First-principles data

When GeBi2Sb2Te7 in No. 156 (-2.4% (0001) biaxial strain) is calculated with rev-vdW-DF2 (remark: doubtful: the gap is so narrow that the bands may be inverted), the directional harmonic mean hole mass ⟨1/m_h*⟩⁻¹ is 0.069 mₑ.